First-principles data

A pair made of O-site S and a missing Si atom in alpha-quartz silicon(IV) oxide (charge +1, spin 1/2, about C1 symmetry, nucleus: S with 2 O at 1.57 to 1.59 Å, part of the defect and with the most spin) was studied in PBEsol on HSE06 geometries (remark: this charge is never the stable one; the sign means little, as η is near 1), where its ³³S nuclear quadrupole coupling constant equals 36.6 MHz.